Simulation summary

With DFT-r2SCAN, we obtain for an In atom (bonded to 5 O; 2.80 Å from the defect) at interstitial H (charge -1; as a hydroxyl; nearest metals In at 2.5 Å, Ga at 2.6 Å, In at 2.8 Å, In at 2.8 Å and Zn at 2.9 Å) in amorphous InGaZnO4 of low density (5.53 g/cm³) (remark: such values missed their lab check, which had only other elements; a learned potential made the glass; it may ionize in a larger cell; metals trap two of the electrons, and in HSE06 such forms are almost never as stable as charge +1) a C_Q (e²qQ/h) of ¹¹⁵In of 163 MHz and an asymmetry parameter η of the electric field gradient tensor of 0.81.